Crystal  Space group  Case  Functional  Remark  Result  measured
orthorhombic YSc2N3  Cmcm  -  GGA-PBE  -  Voigt–Reuss–Hill shear modulus 134.8 GPa; isotropic Young's modulus in the Voigt–Reuss–Hill (VRH) scheme 323.4 GPa; νH 0.199; isotropic aggregate VP 8.619 km s⁻¹; speed of sound (shear waves, polycrystal) 5.282 km s⁻¹; Debye temperature from elastic constants 745.1 K  -
monoclinic WCoNi2Si8  P2/m  -  SevenNet-l3i5 (machine-learned potential)  -  Voigt–Reuss–Hill shear modulus 27.86 GPa; isotropic Young's modulus in the Voigt–Reuss–Hill (VRH) scheme 78.51 GPa; νH 0.409; isotropic aggregate VP 5.581 km s⁻¹; speed of sound (shear waves, polycrystal) 2.190 km s⁻¹; Debye temperature from elastic constants 307.1 K  -
trigonal Cd2ZnTe3  P3m1  -  MACE-MPA-0 (machine-learned potential)  -  Voigt–Reuss–Hill shear modulus 13.64 GPa; isotropic Young's modulus in the Voigt–Reuss–Hill (VRH) scheme 36.44 GPa; second-order elastic constant C11 58.20 GPa; second-order elastic constant C12 27.11 GPa; second-order elastic constant C13 23.29 GPa; second-order elastic constant C33 69.26 GPa  -
monoclinic CdHg2S3  Cm  -  Stillinger-Weber (force field)  -  Voigt–Reuss–Hill shear modulus 29.43 GPa; isotropic Young's modulus in the Voigt–Reuss–Hill (VRH) scheme 76.87 GPa  -
rhombohedral SnSi11  R3  same cell size and shape as GeSi11  GFN1-xTB (tight binding)  -  Voigt–Reuss–Hill shear modulus 42.22 GPa; isotropic Young's modulus in the Voigt–Reuss–Hill (VRH) scheme 109.9 GPa; second-order elastic constant C11 156.1 GPa; second-order elastic constant C12 64.35 GPa; second-order elastic constant C13 53.28 GPa  -
tetragonal CoCuInAl  P4mm  -  PET-OMat-S (machine-learned potential)  -  Voigt–Reuss–Hill shear modulus 47.95 GPa; isotropic Young's modulus in the Voigt–Reuss–Hill (VRH) scheme 126.0 GPa; second-order elastic constant C11 153.6 GPa; second-order elastic constant C12 102.3 GPa; second-order elastic constant C13 84.88 GPa; second-order elastic constant C33 164.4 GPa  -
LaPrCF  R3m  -  SevenNet-l3i5 (machine-learned potential)  -  Voigt–Reuss–Hill shear modulus 21.19 GPa; isotropic Young's modulus in the Voigt–Reuss–Hill (VRH) scheme 58.04 GPa; second-order elastic constant C11 132.8 GPa; second-order elastic constant C12 58.56 GPa; second-order elastic constant C13 49.32 GPa; second-order elastic constant C33 98.89 GPa  -
trigonal InGa2PAs2  P3m1  -  r²SCAN  -  Voigt–Reuss–Hill shear modulus 40.98 GPa; isotropic Young's modulus in the Voigt–Reuss–Hill (VRH) scheme 102.7 GPa; second-order elastic constant C11 128.2 GPa; second-order elastic constant C12 40.11 GPa; second-order elastic constant C13 34.97 GPa  -
ScAlN2  P3m1  -  PET-MAD-S 1.6 (machine-learned potential)  -  Voigt–Reuss–Hill shear modulus 67.29 GPa; isotropic Young's modulus in the Voigt–Reuss–Hill (VRH) scheme 178.1 GPa; second-order elastic constant C11 266.6 GPa; second-order elastic constant C12 115.6 GPa; second-order elastic constant C13 131.8 GPa; second-order elastic constant C33 223.1 GPa  -
RuAl2  I4/mmm  -  GGA-PBE  -  Voigt–Reuss–Hill shear modulus 122.1 GPa; isotropic Young's modulus in the Voigt–Reuss–Hill (VRH) scheme 294.3 GPa; second-order elastic constant C11 286.0 GPa; second-order elastic constant C12 107.7 GPa; second-order elastic constant C13 108.4 GPa; second-order elastic constant C33 276.1 GPa  -
ZrGeO4  Cmmm  -  PET-OMat-S (machine-learned potential)  -  Voigt–Reuss–Hill shear modulus 97.32 GPa; isotropic Young's modulus in the Voigt–Reuss–Hill (VRH) scheme 250.6 GPa; νH 0.287; isotropic aggregate VP 7.699 km s⁻¹; speed of sound (shear waves, polycrystal) 4.206 km s⁻¹; Debye temperature from elastic constants 619.4 K  -
Ba2CeSnO6  P4/mmm  -  MACE-MPA-0 (machine-learned potential)  -  Voigt–Reuss–Hill shear modulus 60.71 GPa; isotropic Young's modulus in the Voigt–Reuss–Hill (VRH) scheme 154.7 GPa; second-order elastic constant C11 198.8 GPa; second-order elastic constant C12 85.35 GPa; second-order elastic constant C13 66.49 GPa; second-order elastic constant C33 195.7 GPa  -
orthorhombic Pd3Cu3Sn2  Pmm2  -  MACE-MPA-0 (machine-learned potential)  -  Voigt–Reuss–Hill shear modulus 34.25 GPa; isotropic Young's modulus in the Voigt–Reuss–Hill (VRH) scheme 93.67 GPa  -
GeSiO4  Cmmm  -  PET-MAD-S 1.6 (machine-learned potential)  -  Voigt–Reuss–Hill shear modulus 180.2 GPa; isotropic Young's modulus in the Voigt–Reuss–Hill (VRH) scheme 441.3 GPa  -
trigonal CdHgSSe  P3m1  -  PBE+D3  -  Voigt–Reuss–Hill shear modulus 12.27 GPa; isotropic Young's modulus in the Voigt–Reuss–Hill (VRH) scheme 34.58 GPa; second-order elastic constant C11 83.74 GPa; second-order elastic constant C12 59.18 GPa; second-order elastic constant C13 48.96 GPa  -
monoclinic Pd4GeSi3  Pm  -  PET-OMat-S (machine-learned potential)  -  Voigt–Reuss–Hill shear modulus 48.35 GPa; isotropic Young's modulus in the Voigt–Reuss–Hill (VRH) scheme 129.8 GPa  -
lonsdaleite (C)  P63/mmc  -  AM05  -  Voigt–Reuss–Hill shear modulus 528.6 GPa; isotropic Young's modulus in the Voigt–Reuss–Hill (VRH) scheme 1140 GPa; second-order elastic constant C11 1208 GPa; second-order elastic constant C12 110.7 GPa; second-order elastic constant C13 20.24 GPa  C (diamond, Fd-3m): shear modulus = 536 GPa (treated as isotropic solid), Young's modulus = 1200 GPa (natural diamond)
tetragonal CuLi2F3  I4/mmm  -  PET-MAD-S 1.6 (machine-learned potential)  doubtful: it relaxed to a cell whose proportions differ from the given one's by over 8%  Voigt–Reuss–Hill shear modulus 16.17 GPa; isotropic Young's modulus in the Voigt–Reuss–Hill (VRH) scheme 45.42 GPa; second-order elastic constant C11 108.8 GPa; second-order elastic constant C12 72.29 GPa; second-order elastic constant C13 69.00 GPa; second-order elastic constant C33 85.38 GPa  -
rhombohedral RuIr3O8  R-3  -  MACE-MPA-0 (machine-learned potential)  -  Voigt–Reuss–Hill shear modulus 118.5 GPa; isotropic Young's modulus in the Voigt–Reuss–Hill (VRH) scheme 309.3 GPa; second-order elastic constant C11 424.0 GPa; second-order elastic constant C12 184.3 GPa; second-order elastic constant C13 184.9 GPa; second-order elastic constant C33 424.2 GPa  -
In3Ga2AlP6  Cm  -  PET-MAD-S 1.6+D3(BJ) (machine-learned potential)  -  Voigt–Reuss–Hill shear modulus 37.74 GPa; isotropic Young's modulus in the Voigt–Reuss–Hill (VRH) scheme 96.59 GPa; νH 0.280; empirically estimated Vickers hardness 5.699 GPa; isotropic aggregate VP 5.384 km s⁻¹; speed of sound (shear waves, polycrystal) 2.977 km s⁻¹  -
tetragonal Ti2AuCuSi4  P-4m2  -  PET-MAD-S 1.6 (machine-learned potential)  -  Voigt–Reuss–Hill shear modulus 69.95 GPa; isotropic Young's modulus in the Voigt–Reuss–Hill (VRH) scheme 175.2 GPa; second-order elastic constant C11 202.5 GPa; second-order elastic constant C12 116.0 GPa; second-order elastic constant C13 72.24 GPa; second-order elastic constant C33 157.0 GPa  -
trigonal WMoAl10  P312  -  PET-OMAD-S (machine-learned potential)  -  Voigt–Reuss–Hill shear modulus 96.47 GPa; isotropic Young's modulus in the Voigt–Reuss–Hill (VRH) scheme 232.8 GPa; second-order elastic constant C11 245.4 GPa; second-order elastic constant C12 63.01 GPa; second-order elastic constant C13 74.41 GPa; second-order elastic constant C33 280.8 GPa  -
Y2HfGeO7  Cm  -  GGA-PBEsol  -  Voigt–Reuss–Hill shear modulus 39.16 GPa; isotropic Young's modulus in the Voigt–Reuss–Hill (VRH) scheme 105.3 GPa; νH 0.344; isotropic aggregate VP 5.496 km s⁻¹; speed of sound (shear waves, polycrystal) 2.679 km s⁻¹  -
monoclinic CaZrC4  P2/m  P-1 configuration, 67% heteroatomic pairs  PET-OMat-S (machine-learned potential)  doubtful  Voigt–Reuss–Hill shear modulus 41.72 GPa; isotropic Young's modulus in the Voigt–Reuss–Hill (VRH) scheme 110.7 GPa; highest phonon frequency at q = 0 for the cell used in the calculation 1735 cm⁻¹; E − E(C2/m ordering) 89.69 meV atom⁻¹; νH 0.327; isotropic aggregate VP 6.480 km s⁻¹  -